ScTiSnN(11-20) in P6_3mc, hexagonal, 7.9 Å slab; HSEsol (remark: doubtful: it includes the strain energy of another functional's geometry); E_surf 1.64 J/m^2
MgTiCuIn in P4mm, (110) surface, 10.7 Å film; DFT-r2SCAN; E_surf 1.20 J/m^2
Bi2Se2Te in Immm, (100) surface, 12.7 Å film; r2SCAN+D3(BJ); E_surf 0.36 J/m^2
Ti2AlC(11-20) in R3m, rhombohedral, 9.1 Å slab; PET-OMat-S (machine-learned potential); E_surf 2.23 J/m^2